Computed values

the gas-phase dissociative electron attachment e⁻ + HCOOH → HOCO⁻ + H, parent molecule: formic acid by ωB97M-V//ωB97X-D3(BJ) (remark: not checked against measurements) => thermodynamic threshold (T = 0 K) 2.72 eV
gas-phase DI channel e⁻ + IrF2Cl2 → 2e⁻ + IrF2Cl⁺ + Cl by ωB97M-V//ωB97X-D3(BJ) (remark: not checked against measurements; a ground state's spin is unsure) => thermodynamic threshold (T = 0 K) 12.91 eV